formula  symmetry  method  mean longitudinal polar phonon [meV]
PS$_3$F  #7  r2SCAN+rVV10 and r2SCAN  43
Ca$_3$Ga$_2$N$_4$  #12  r2SCAN  67